Simulation summary

HSE06 hybrid DFT predicts that ordered In0.25Ga0.5Al0.25P in No. 156 has a theoretical largest spacing between adjacent energy levels near the Fermi level of 1.882 eV and a theoretical HOMO-LUMO energy gap ΔEHL of 1.882 eV.
HSE06 hybrid DFT predicts that tin incorporated on the arsenic sublattice (site 1 of 2) in ordered RbAsS0.5Se1.5 in No. 1 (1 of 8 replaced) has a theoretical largest spacing between adjacent energy levels near the Fermi level of 1.091 eV, a theoretical HOMO-LUMO energy gap ΔEHL of 1.044 eV, a net μ_spin per cell of 1 Bohr magnetons and a highest spin moment of any atom of 0.178 Bohr magnetons.
r2SCAN meta-GGA predicts that Cl4Cs2F2Ge in No. 139 has a theoretical largest spacing between adjacent energy levels near the Fermi level of 3.633 eV and a theoretical HOMO-LUMO energy gap ΔEHL of 3.633 eV.
r2SCAN meta-GGA gives magnesium incorporated on the silicon sublattice (site 4 of 5) in 15R-silicon carbide (1 of 35 replaced) a theoretical largest spacing between adjacent energy levels near the Fermi level of 1.793 eV and a theoretical HOMO-LUMO energy gap ΔEHL of 0.000 eV. Measurements on undoped SiC (15R, R3m) find a band gap of 3.02 eV.